compound	space group	system	method	remark	result
rock-salt PbTe	Fm-3m	Re substituting for Pb, 12.5% Re	r2SCAN+rVV10	doubtful: the moment doesn't fit the electron count, so bands are partly filled on this k-mesh	net spin moment of the cell 0.856 μB; largest spin moment on one atom 0.688 μB
O1-nickel dioxide	No. 164	Ge_{Ni} defect, 1/9 substitution	HSE06+D3(BJ)	-	calculated widest gap near the Fermi level 2.479 eV; calculated gap between filled and empty levels 2.479 eV
trigonal Sn4CuAuPd2	No. 164	(10-10) surface, film thickness 10.7 Å	HSE06	-	work function 4.28 eV
tetragonal Sn2Mg2Sr	No. 129	(100) surface, film thickness 4.7 Å	HSE06	doubtful: it includes the strain energy of another functional's geometry	surface energy 0.59 J/m²
Y6Rh5Ga	C2/m	neutral C interstitial, 24-atom cell, from the pure elements	r2SCAN	-	formation energy 0.66 eV
rhombohedral Sn2AuSb	No. 166	(11-20) surface, film thickness 6.3 Å	HSE06	doubtful: it includes the strain energy of another functional's geometry	surface energy 0.51 J/m²
cubic InScFr2Br6	No. 225	Pb_{In} defect, 1/4 substitution	PBEsol	-	calculated widest gap near the Fermi level 1.860 eV; calculated gap between filled and empty levels 0.000 eV
cubic Pb4IrCo3Nb4	No. 215	-	r2SCAN	-	volume 18.9 Å³ per atom
Ca2MgZnBi4	I-4m2	neutral Zn-on-Bi antisite (4-fold site), 32-atom cell	r2SCAN	doubtful	density of states within about 0.4 eV of the Fermi level 0.248 states/eV per atom
orthorhombic Sn4Co	No. 68	(010) surface, film thickness 5.7 Å	PBEsol	-	calculated band gap 0.00 eV
orthorhombic Sc4La4Ge4CN	No. 65	-	PET-OMAD-S (machine-learned potential)	-	transverse speed of sound in a polycrystal 2.670 km/s; elastic Debye temperature 315.1 K
rhombohedral Sn4S7O	No. 146	-	PBEsol	-	formation energy -0.33 eV per atom
orthorhombic InMoO4	No. 65	-	PBEsol	without LO-TO splitting	highest zone-center phonon 776 cm⁻¹
orthorhombic TaLu3O7	No. 20	La_{Lu} defect (7-fold site), 1/12 substitution	r2SCAN+rVV10	-	substitution energy 0.54 eV
orthorhombic Pd13Mo3	No. 38	Pt_{Pd} defect (site 1 of 7), 1/26 substitution	HSE06	-	substitution energy -0.23 eV
triclinic selenium disulfide (SeS2)	No. 1	Sb_{Se} defect (site 1 of 2), 1/12 substitution	HSE06+D3(BJ)	-	calculated widest gap near the Fermi level 1.447 eV; calculated gap between filled and empty levels 1.447 eV; net spin moment of the cell 1 μB; largest spin moment on one atom 0.379 μB
tetragonal Zn5NiTi2	No. 139	(100) surface, film thickness 9.6 Å	LDA	doubtful	work function 4.28 eV
tetragonal Al5CuPtCo	No. 99	(110) surface, film thickness 8.0 Å	r2SCAN+rVV10	-	magnetic moment 0.10 μB per atom
tetragonal Ga2In2Mg	No. 127	-	r2SCAN	-	density of states within about 0.2 eV of the Fermi level 0.483 states/eV per atom
1T-NiLi2O2	-	(0001) surface, film thickness 4.9 Å	LDA+U+SOC	-	electron affinity 1.40 eV
tetragonal Ni2PdCo3	No. 123	(110) surface, film thickness 3.5 Å	HSE06	doubtful: the cells may be in different spin or electronic states, so their differences needn't come from the stated change	magnetic moment 1.38 μB per atom
cubic InIr2Mg	No. 225	(110) surface, film thickness 6.7 Å	optB88-vdW	-	work function 4.59 eV
orthorhombic PtIr5	No. 65	(010) surface, film thickness 5.8 Å	HSE06	-	work function 5.63 eV
Ti2FeAl3	P63/mmc	(10-10) surface, 13.1 Å film	LDA	doubtful: it includes the strain energy of another functional's geometry	surface energy 1.99 J/m²
orthorhombic Ni3Cu3Sb2	No. 69	-	r2SCAN	-	density of states within about 0.4 eV of the Fermi level 0.569 states/eV per atom
tetragonal Co3PtIr2	No. 123	-	rVV10	-	magnetic moment 0.54 μB per atom
orthorhombic Pt2MgCa2	No. 71	(100) surface, film thickness 8.6 Å	HSE06	doubtful: it includes the strain energy of another functional's geometry	surface energy 0.99 J/m²
ZrNbO4F	P2221	Cl substituting for O (next to 1 Nb), 1 in 16	PBEsol	-	substitution energy 2.50 eV
Cs2Mn3Se4	Ibam	Fe substituting for Mn (site 1 of 2), 1 in 12	r2SCAN	not the ground state	substitution energy 1.37 eV
tetragonal Ni4MgAs2	No. 136	(001) surface, film thickness 7.3 Å	r2SCAN+rVV10	-	density of states within about 0.2 eV of the Fermi level 0.894 states/eV per atom
ScTlGeBr6	P312	(11-20) surface, 10.5 Å film	HISS+SOC	-	calculated smallest direct gap 3.969 eV
Co2TeO3Cl2	-	Se_{O} defect (site 2 of 2) in a sheet, 1/12 substitution	r2SCAN	-	net spin moment of the cell 24 μB; largest spin moment on one atom 2.638 μB